DFT results

[r²SCAN] amorphous InGaO_x (In/Ga = 1/1), O atom (bonded to 2 In and 1 Ga; 3.64 Å from the defect) at interstitial H (charge +1; as a hydroxyl; nearest metals Ga at 2.4 Å, Ga at 2.5 Å, In at 2.6 Å, In at 2.6 Å and In at 2.7 Å) (remark: not checked against measurements; a learned potential made the glass; without the cell's charged background, about 0.2 eV higher per unit of positive charge; with the core hole its sign may differ): ΔE_B(O 1s, initial state) with respect to the pristine-film O average = -0.26 eV, defect-induced initial-state shift in the O 1s binding energy of the same atom = 0.04 eV
[harmonic transition-state theory on RPBE//rev-vdW-DF2] surface reaction Al(CH3)2Cl_ads → Al(CH3)2_ads + Cl_ads on single-crystal Co(0001) (remark: it probably has a faster way to split; only an estimate, as no saddle converged; a reactant or product has no intact minimum; further bonds break past the saddle): log10 of the backward rate constant in site⁻¹ s⁻¹ at 300 °C and unit coverages = 2.7
[HSE06+D3(BJ)] interstitial H near the interface of amorphous Al2O3 on SnO(001), 0.0 Å into the SnO from interface 1, bonded to 1 O at charge +1, bonded to 1 Sn at charge -1 (remark: one site in one model; a metastable level; includes a wider rearrangement of the stack; the H stays a proton, with its electrons on the stack's own atoms; this method missed its lab check): (0/-1) charge transition level above the VBM of SnO = 0.22 eV, distance below the SnO CBM of the Fermi level at which charge states 0 and -1 have equal formation energy = 0.02 eV, (0/-1) charge transition level above the a-Al2O3 VBM = 3.21 eV, (0/-1) charge transition level below the CBM of amorphous Al2O3 = 2.23 eV
[r2SCAN+rVV10//rev-vdW-DF2] the reaction Ir(hfac)(CO)2* → Ir(CO)2* + hfac* on Ir(211) precovered with 2.2 B per nm², 1.82 nm² cell, hfac: hexafluoroacetylacetonate (remark: the same calculation in rev-vdW-DF2 missed its lab check on clean surfaces' barriers; DFT didn't follow the whole path; it binds differently on the clean surface): E_TS(covered) − E_TS(clean), both relative to the gas phase = 1.59 eV
[HSE06] monoclinic zirconium oxide (P2_1/c, #14), Sc substitutional on Zr, charge 0, spin 1/2, about C1 symmetry, nucleus: Zr with 7 O at 2.05 to 2.26 Å, 2.26 Å from the atom with the most spin (remark: a lower, rearranged state exists; the isotropic part lacks core polarization): ⁹¹Zr dipolar hyperfine term T (A∥ = a_iso + 2T) = 0.52 MHz
[ωB97M-V//r2SCAN+rVV10] AlN(10-10) with Al-OH and N-H surface groups, one on each top Al and N atom, reaction O-H* + SiH3(NiPr2) → O-SiH3* + HNiPr2 (first ligand exchange), 0.93 nm² cell (remark: r2SCAN+rVV10 missed its lab check on barriers; the saddle may be that of another motion): activation energy with respect to the adsorbed reactant = 0.65 eV, transition-state energy relative to the separated reactants = -0.05 eV, energy barrier of the reverse surface reaction, from adsorbed products = 1.43 eV, maximum uphill energy along the full pathway through desorption, from any state to any later one = 0.69 eV
[RPBE+D4] H diffusion along the coincidence interface of Mo(110) with two sheets of graphene, matched at 16:22 surface cells, rotated by 6.2°, graphene strained by -0.1% and -2.6% (remark: the same calculation in r2SCAN missed its lab check; an idealized interface; its electronic state is unsure; its dispersion energy is unsure): sum of migration energy along [-111] and any defect formation energy = 0.27 eV, sum of migration energy along [1-12] and any defect formation energy = 0.27 eV, activation energy difference relative to bulk diffusion, along the easiest direction = 0.12 eV, minimum Q_gb plus segregation energy, relative to lattice diffusion = -0.67 eV
[DD-r2SCAN] baddeleyite-type hafnium dioxide, Sr substitutional on Hf paired with an O vacancy, on the O site with 3 Hf neighbours at a mean 2.08 Å, net spin 0 μB at charge +2 and 1 μB at charge +1, in a metastable form at charge +1 (remark: one charge is never the lowest (negative U); such values missed their lab check): PL band width W(0 K) for electron capture by the +2 state = 0.49 eV
[optB86b-vdW] parallel bilayer of GaSe-type AlSe on GaSe in AbbA BccB stacking, sites lettered from the bottom, anions in capitals, strained to a common lattice (remark: not checked against measurements; sensitive to the choice of valence shells): perpendicular distance between facing atomic planes of neighbouring layers = 3.248 Å
[HSE06 ΔSCF on r2SCAN+rVV10 geometries] OH-covered β-Ga2O3(010) (terminal hydroxyl density 5.8 nm⁻², bridging hydroxyl density 5.8 nm⁻²), N atom (in C6H18N3Zr; bonded to 2 C and Zr, and to Ga of the surface) of the adsorbed product of the step O-H* + Zr(NMe2)4 → O-Zr(NMe2)3* + HNMe2, coverage 0.73 per nm² (remark: not checked against measurements; the product may have lower forms): core-level shift (CLS) of N 1s relative to N with 2 C and one Zr as bonded neighbours in the isolated Zr(NMe2)4 molecule = -0.15 eV
[r2SCAN ΔSCF on r2SCAN+rVV10 geometries] a-SiO2 with OH coverage of 4.1 nm⁻², surface O atom (bonded to H and Si, and to Zr of the adsorbate; 0.6 Å below the adsorbate-free surface's top heavy atom) beside the adsorbed product of the step O-H* + (O)2Zr(NMe2)2* → (O)3Zr(NMe2)* + HNMe2 (earlier: Zr(NMe2)4 binds at O-H and loses NMe2 as HNMe2, then the grafted group loses NMe2 as HNMe2 to another O-H), coverage 0.69 per nm² (remark: its lab check passed, but had no case like this; one small patch, and a learned potential made the glass; the surface is metastable, as it has a lower form; the product may have lower forms): O 1s binding energy (referenced to the vacuum level of the adsorbate-free surface, calibrated to one measured line) = 539.21 eV, oxygen 1s core-electron binding energy shift (ΔCEBE) from the same level in the substrate = 1.00 eV, ΔBE_initial(O 1s) vs. substrate peak = 0.77 eV, screening component of the substrate-referenced oxygen 1s binding-energy shift = 0.23 eV
[r2SCAN+rVV10//rev-vdW-DF2] SiH3N(CH3)2 on tetragonal MoSi2(112), Si-terminated, precovered with (CH3)3CN (2.4 nm⁻²), 1.65 nm² cell (remark: the same calculation in rev-vdW-DF2 missed its lab check on clean surfaces): adsorption energy (negative values indicate binding) = -0.39 eV